First-principles data

1. ThNAt [P4/nmm], sheet, 1 layer: rVV10 E<sub>form</sub> -1.76 eV/atom
2. (11-20)-oriented La<sub>2</sub>Rh surface [R-3m], 4.2-Å-thick slab: optPBE-vdW work function 3.04 eV
3. YSc<sub>2</sub>In<sub>3</sub>Te<sub>6</sub> [C2/m], I incorporated on the Te sublattice (site 1 of 2), 1 of 18 replaced: LDA (remark: doubtful: it includes the strain energy of another functional's geometry) substitution energy -0.12 eV
4. L10 VIr [P4/mmm], W incorporated on the vanadium sublattice, 1 of 16 replaced: AM05 DOS within ~0.4 eV of E<sub>F</sub> 1.042 states/eV per atom